Interstitial Mo at the perfect screw dislocation in Si (space group Fd-3m, cubic) (Burgers vector 1/2⟨110⟩, line along ⟨110⟩, core structure: glide set, reconstructed with a double period, one defect per 15.4 Å of line) was studied in dielectric-dependent r2SCAN hybrid on r2SCAN geometries (remark: the same calculation in r2SCAN missed its lab check), where its dislocation binding energy of the defect with charge 0, positive if attractive equals 0.71 eV. Sn on Si's site at the C core of the Frank partial of vacancy type in SiC (space group P63mc, hexagonal) (4H, 1/4[0001] Burgers vector, ⟨11-20⟩ line, (0001) fault, lowest core configuration found, one defect per 12.3 Å of dislocation line) was studied in HSE06 on r2SCAN geometries (remark: the same calculation in r2SCAN missed its lab check in Si), where its dislocation binding energy of the defect with charge 0, positive if attractive equals 1.41 eV.